Computed values

Calculations on tetragonal MgIn₂Te₄ in I4̄, #82 (T = 300 K) with r2SCAN+rVV10 yield a lattice thermal conductivity within one 100 nm grain (a) of 1.6 W/(m K), a lattice thermal conductivity within one 100 nm grain (b) of 1.6 W/(m K) and a lattice thermal conductivity within one 100 nm grain (c) of 1.9 W/(m K).
With r2SCAN+rVV10, we obtain for monoclinic K₂Bi₈Se₁₃ in C2/m, #12 (T = 300 K) a lattice thermal conductivity within one 100 nm grain (a) of 0.61 W/(m K), a lattice thermal conductivity within one 100 nm grain (b) of 1.3 W/(m K) and a lattice thermal conductivity within one 100 nm grain (c) of 0.39 W/(m K).
Calculations on orthorhombic La₅Y₃O₁₂ in I2₁2₁2₁, #24 (T = 300 K) with DFT (r2SCAN) yield a lattice thermal conductivity within one 100 nm grain (a) of 3.1 W/(m K), a lattice thermal conductivity within one 100 nm grain (b) of 3.1 W/(m K) and a lattice thermal conductivity within one 100 nm grain (c) of 3.0 W/(m K).
Calculations on monoclinic Cs₂La₂CeS₆ in C2/m, #12 (T = 600 K) with r2SCAN+rVV10 yield a lattice thermal conductivity within one 100 nm grain (a) of 1.2 W/(m K), a lattice thermal conductivity within one 100 nm grain (b) of 1.1 W/(m K) and a lattice thermal conductivity within one 100 nm grain (c) of 0.61 W/(m K).
Calculations on rhombohedral Zn₂Sc₂O₅ in R3m, #160 (T = 600 K) with DFT (r2SCAN) yield a lattice thermal conductivity within one 100 nm grain (a) of 4.9 W/(m K), a lattice thermal conductivity within one 100 nm grain (b) of 4.9 W/(m K) and a lattice thermal conductivity within one 100 nm grain (c) of 2.5 W/(m K).
With r2SCAN+rVV10, we obtain for tetragonal Al₂SbP in I4̄2d, #122 (T = 600 K) a lattice thermal conductivity within one 100 nm grain (a) of 5.3 W/(m K), a lattice thermal conductivity within one 100 nm grain (b) of 5.3 W/(m K) and a lattice thermal conductivity within one 100 nm grain (c) of 4.9 W/(m K).
Calculations on rhombohedral Sn₃Se₄ in R3̄m, #166 (T = 300 K) with r2SCAN+rVV10 (remark: metallic, and in good metals electrons carry most of the heat; the lattice part leaves out scattering by electrons, so may be too high) yield a lattice thermal conductivity within one 100 nm grain (a) of 2.0 W/(m K), a lattice thermal conductivity within one 100 nm grain (b) of 2.0 W/(m K) and a lattice thermal conductivity within one 100 nm grain (c) of 0.32 W/(m K).
With DFT (r2SCAN), we obtain for trigonal CaBiRuO₆ in P3̄1c, #163 (T = 300 K) a lattice thermal conductivity within one 100 nm grain (a) of 4.2 W/(m K), a lattice thermal conductivity within one 100 nm grain (b) of 4.2 W/(m K) and a lattice thermal conductivity within one 100 nm grain (c) of 2.0 W/(m K).